Computed values

| Formula | Space group | Method | Remark | Result |
|---|---|---|---|---|
| HfMnGe | No. 62 | r2SCAN meta-GGA | - | largest site-resolved magnetic moment 3.31 μ_B; saturation magnetisation μ_0M_s 0.00 T; absolute DOS spin polarization at E$_F$ 0.00 %; FM stabilisation energy against the most favourable competing order -34 meV per magnetic atom |
| La$_3$Ag$_2$Tl | No. 164 | r2SCAN meta-GGA | - | largest site-resolved magnetic moment 0.12 μ_B; saturation magnetisation μ_0M_s 0.03 T; absolute DOS spin polarization at E$_F$ 31 %; FM stabilisation energy against the most favourable competing order 4 meV per magnetic atom |
| TmTl7 | Fm-3m | r2SCAN, for the best-conducting or the mean polarisation | - | lowest plasmon energy ħω_p (highest-conductivity or averaged polarization) 10.47 eV |
| MnTi$_2$O$_6$ | No. 12 | Boltzmann equation in r2SCAN+U | without scattering by spins | lattice thermal conductivity anisotropy κ$_{max}$/κ$_{min}$ at 300 K (r2SCAN+U, BTE) 2.01; r2SCAN+U BTE phonon thermal conductivity κ$_{ph}$ in the direction of poorest heat conduction at 300 K 9.37 W/m·K; average lattice thermal conductivity at 300 K (r2SCAN+U) 14.31 W/m·K |